Q: What does DFT-PBEsol give for TiCrP (space group No. 189)?
A: The DOS near E_F (about ±0.2 eV) is 0.516 states/eV per atom.

Q: What does DFT-r2SCAN give for Ba₂TiMnO₆ (space group No. 123) (remark: not the ground state)?
A: The DOS near E_F (about ±0.2 eV) is 0.111 states/eV per atom, the spin polarization around the Fermi energy is 28.64 % and the highest spin moment of any atom is 2.657 μ_B.

Q: What does r²SCAN+rVV10 give for TaWS4 (space group P-6m2) (+1.5% biaxial strain in the (0001) plane)?
A: The DOS near E_F (about ±0.2 eV) is 0.380 states/eV per atom.

Q: What does WC give for PdSn₄ (space group No. 68)?
A: The DOS near E_F (about ±0.2 eV) is 0.340 states/eV per atom.

Task: estimate the revTPSS result for rock salt HfN.
Answer: DOS near E_F (about ±0.2 eV) 0.302 states/eV per atom and ⟨v_F⟩ 10.99 10⁵ m/s

Task: estimate the LDA (VWN) result for SnPbGe₂ (space group No. 115).
Answer: DOS near E_F (about ±0.2 eV) 0.117 states/eV per atom

Q: What does DFT-PBEsol give for L12 Pt₃Al?
A: The DOS near E_F (about ±0.2 eV) is 0.656 states/eV per atom, the ⟨v_F⟩ is 3.851 10⁵ m/s, the Voigt–Reuss–Hill shear modulus is 107.9 GPa, the VRH Young's modulus is 283.6 GPa, the elastic constant C11 is 362.8 GPa and the elastic constant C12 is 200.8 GPa.

Task: estimate the DFT-PBE result for InGaTe2H2 (space group Pmm2).
Answer: DOS near E_F (about ±0.2 eV) 0.269 states/eV per atom